Calculated properties

| compound | system | method | remark | single-atom adsorption strength relative to the gas-phase atom (higher = more strongly bound) [eV] |
|---|---|---|---|---|
| Mn/TiN(111) (single adatom, 1 ML NH adsorbed at next-layer N sites) | unreacted with the surface | DFT (PBEsol) | the same calculation in r2SCAN+rVV10 missed its lab check; an idealized termination | 2.91 |